[r2SCAN+rVV10] tetragonal Ag3InGa2Se6 in I-4, #82, (105) facet: surface formation energy = 0.50 J m⁻²
[r2SCAN+rVV10] rhombohedral ZnInAsS in R3m, #160, (11-20) facet: surface formation energy = 0.50 J m⁻²
[r2SCAN] hexagonal Sc4SbTe3 in P6_3/mmc, #194, (10-10) facet: surface formation energy = 0.68 J m⁻²
[r2SCAN] PbZn16Ti7O32 in C2/m, (001) surface (remark: may be polar): surface formation energy = 1.15 J m⁻²